When the (001) facet of orthorhombic AgInSnS4 [Imma, no. 74] is calculated with r2SCAN+rVV10, the E_surf is 0.55 J/m². We ran r2SCAN on the (104) facet of tetragonal HfCo2Si2 [I4/mmm, no. 139] (non-spin-polarized) and found that its E_surf is 2.26 J/m². When the (11-20) surface of Y3Pd2 [R-3] is calculated with r2SCAN+rVV10, the E_surf is 1.27 J/m². We ran r2SCAN on the (11-24) facet of hexagonal Ba3(BO3)As [P6_3/mmc, no. 194] and found that its E_surf is 0.69 J/m². We ran r2SCAN on the (110) facet of cubic IrIn [Pm-3m, no. 221] and found that its E_surf is 1.07 J/m². We ran r2SCAN on the (0001) facet of hexagonal TaZn2 [P6_3/mmc, no. 194] and found that its E_surf is 2.25 J/m². When the (001) surface of Zr3Te2 [I4/mmm] is calculated with r2SCAN+rVV10, the E_surf is 0.23 J/m². When the (310) facet of cubic Bi12GeO20 [I23, no. 197] is calculated with r2SCAN, the E_surf is 0.59 J/m².